First-principles data

| Formula | Symmetry | Method | Energy span from the hole-doping limit to the electron-doping limit [eV] |
|---|---|---|---|
| NaLiMg4Ga2Te8 | P-42m | derived from HSE06, and from the study of doping limits (r2SCAN+rVV10, against HSE06's band edges) | 0.64 |
| KNaAl2Si2Te2Se6 | P1 | derived from HSE06, and from the study of doping limits (r2SCAN+rVV10, against HSE06's band edges) | 0.51 |
| Cu4Al20TeS31 | R3m | derived from HSE06, and from the study of doping limits (r2SCAN+rVV10, against HSE06's band edges) | 0.78 |
| pyrite-type CdO2 | - | derived from HSE06, and from the study of doping limits (r2SCAN, against HSE06's band edges) | 2.61 |
| Al3SbTe3 | P21 | derived from HSE06, and from the study of doping limits (r2SCAN+rVV10, against HSE06's band edges) | 0.81 |
| Na2AgZn2TaO6 | C2/m | derived from HSE06, and from the study of doping limits (r2SCAN, against HSE06's band edges) | 0.07 |
| Zn2SnS4 | I-4 | derived from HSE06, and from the study of doping limits (r2SCAN, against HSE06's band edges) | 1.66 |
| Si2BAs | I-42d | derived from HSE06, and from the study of doping limits (r2SCAN, against HSE06's band edges) | 1.05 |
| 2H-WSe2 | - | derived from HSE06, and from the study of doping limits (r2SCAN+rVV10, against HSE06's band edges) | 4.57 |
| Si30BC28N | P3 | derived from HSE06, and from the study of doping limits (r2SCAN, against HSE06's band edges) | 0.01 |
| Te-I | - | derived from HSE06, and from the study of doping limits (r2SCAN+rVV10, against HSE06's band edges) | 1.35 |
| Cd2OSe | I-42d | derived from HSE06, and from the study of doping limits (r2SCAN, against HSE06's band edges) | 2.38 |